| Compound | Method | Relative energy (starting structure = 0) [eV] |
|---|---|---|
| Si: the Si(001) surface with 1 B, 1 Cl and 2 Si added, structure 36908e | PBEsol | -0.45 |